Calculated properties

PBEsol predicts that SrZrO3 (R3c) (remark: without LO-TO splitting) has a top zone-centre optical mode of 790 1/cm.
r2SCAN gives CaB2SiO6 (R-3) (remark: without LO-TO splitting) a top zone-centre optical mode of 1254 1/cm.
r2SCAN predicts that Ba2AuO2Cl (R-3m) (+2% biaxial strain in the (11-20) plane) (remark: without LO-TO splitting) has a top zone-centre optical mode of 581 1/cm.
PET-OMat-S (machine-learned potential) gives VRu3O8 (Immm) (remark: without LO-TO splitting) a top zone-centre optical mode of 766 1/cm.